{"compound": "alpha-cadmium diphosphide", "method": "DFT-r2SCAN", "theoretical band gap [eV]": 1.63, "measured": "CdP2 (phase not stated): band gap 1.93 eV (approximate)"}
{"compound": "ZrInS2", "space_group": "#156", "method": "r²SCAN+rVV10", "nearest neighbours (Zr–S) [Å]": 2.56, "nearest neighbours (In–S) [Å]": 2.83}
{"compound": "ordered Cd0.25Zn0.75O", "space_group": "#156", "system": "neutral V_Cd, in the cadmium-rich limit", "method": "DFT-r2SCAN", "unrelaxed formation energy [eV]": 5.19, "change of net moment [μB]": 2}
{"compound": "barium hexafluorosilicate (BaSiF6)", "space_group": "#166", "system": "(10-10) slab, top layer F (out of 3 F), then 2 F (out of 3 F) and BaSi, from the bulk band edges", "method": "DFT-r2SCAN", "electron affinity [eV]": 0.57}